Task: estimate the r²SCAN+D4 result for orthorhombic AgNO2 [Imm2, orthorhombic] (ε_[100] = +2.4%, uniaxial).
Answer: CBM effective mass 1.76 m_0

Q: What does revTPSS give for monoclinic Sc2GeHfO7 [Cm, monoclinic] ((001)-plane biaxial strain: +1%) (remark: doubtful)?
A: The CBM effective mass is 1.52 m_0.

Task: estimate the SCAN result for GeSi3O8 [C2/m].
Answer: CBM effective mass 0.45 m_0

Task: estimate the LAK result for orthorhombic BaMgTe2O7 [Ama2, orthorhombic].
Answer: CBM effective mass 0.99 m_0

Task: estimate the DFT (PBEsol) result for trigonal ordered ZnS0.5Se0.5 [P3m1, trigonal] ((0001)-plane biaxial strain: -3.6%).
Answer: CBM effective mass 0.13 m_0

Q: What does DFT (PBEsol) give for rhombohedral La2PbHfO6 [R-3, rhombohedral] (at 3 GPa)?
A: The CBM effective mass is 1.45 m_0.

Q: What does DFT (PBEsol) give for trigonal InGa2N3 [P3m1, trigonal] (ε_[1-100] = -1.2%, uniaxial)?
A: The CBM effective mass is 0.07 m_0.

Q: What does PBE+D3(BJ) give for monoclinic ordered In0.5Ga1.5O3 [Cm, monoclinic] (at 9 GPa)?
A: The CBM effective mass is 0.22 m_0.

Q: What does DFT (PBE) give for Hf2Sn2S7Se [Cm]?
A: The CBM effective mass is 0.20 m_0.

Task: estimate the DFT-LDA result for orthorhombic CdSn2ZnO4 [Imm2, orthorhombic] (at 3 GPa).
Answer: CBM effective mass 0.66 m_0

Q: What does DFT (PBEsol) give for NiBi2SnO6 [R3]?
A: The CBM effective mass is 1.12 m_0.

Task: estimate the DFT (PBE) result for TiVO4 [P21/m] (remark: doubtful: the gap is so narrow that the bands may be inverted).
Answer: CBM effective mass 1.50 m_0

Task: estimate the r2SCAN meta-GGA result for orthorhombic ordered Hf0.25Ti0.75O2 [Immm, orthorhombic] ((001)-plane biaxial strain: +3.6%) (remark: doubtful).
Answer: CBM effective mass 0.94 m_0

Task: estimate the DFT (PBEsol) result for a sheet of GeSc2Te4.
Answer: CBM effective mass 1.35 m_0

When SiC (α, P63mc) is measured, the electron mass is 0.6 m_e (averaged effective mass).
Q: What does GFN1-xTB (tight binding) give for hexagonal SiC [P6_3mc, hexagonal]?
A: The CBM effective mass is 0.58 m_0.

Q: What does DFT (PBEsol) give for monoclinic LaScTa2O8 [Cm, monoclinic] (remark: doubtful)?
A: The CBM effective mass is 1.53 m_0.

Q: What does r2SCAN meta-GGA give for SnSi7C8 [P3m1] (+2.4% biaxial strain in the (0001) plane, other dimensions held)?
A: The CBM effective mass is 0.38 m_0.

Q: What does r2SCAN meta-GGA give for monoclinic CdZn2SeTe2 [Cm, monoclinic] ((010)-plane biaxial strain: +2.4%)?
A: The CBM effective mass is 0.10 m_0.

Task: estimate the LAK result for monoclinic NaHTeO4 [P2_1/c, monoclinic] (using the NaHSeO4 cell parameters).
Answer: CBM effective mass 0.50 m_0

In the lab, unstrained ZnS (cubic, F-43m) shows an electron mass of 0.34 m_e.
Q: What does r2SCAN meta-GGA give for zinc-blende ZnS [F-43m] (-1.2% biaxial strain in the (001) plane)?
A: The CBM effective mass is 0.19 m_0.

Q: What does optB88-vdW give for cubic ordered NaBr0.75Cl0.25 [Pm-3m, cubic] ((001)-plane biaxial strain: -1%)?
A: The CBM effective mass is 0.33 m_0.

Q: What does r2SCAN meta-GGA give for orthorhombic In2AlPAs2 [Imm2, orthorhombic] (strained +3% in shear between [010] and [001])?
A: The CBM effective mass is 0.08 m_0.

Q: What does DFT (PBE) give for rhombohedral SrPbSe2 [R-3m, rhombohedral]?
A: The CBM effective mass is 0.21 m_0.

Task: estimate the DFT (PBEsol) result for NaGaSiO4 [I212121] (at 3 GPa).
Answer: CBM effective mass 0.40 m_0